Computed values

SrMgPt<sub>2</sub>Ga<sub>4</sub> [#38] was studied in r²SCAN, where its CIE L* equals 81, its CIE a* equals 2, its b* equals 5 and its C* (CIELAB color) equals 5.